Computed values

revPBE gives CoSi (F-43m) (remark: doubtful: it includes the strain energy of another functional's geometry) a total energy with respect to the P213 structure of 958.8 meV atom⁻¹.